First-principles data

When Al1 O3 Si1 [P-31m] is calculated with hybrid DFT (HSE06), the calculated E_g^dir is 7.188 eV and the directionally averaged hole effective mass (harmonic mean) is 0.791 m₀. When Mg1 S3 Te3 Zn5 [P3m1] is calculated with DFT (PBEsol), the atomic volume is 24.0 Å3/atom.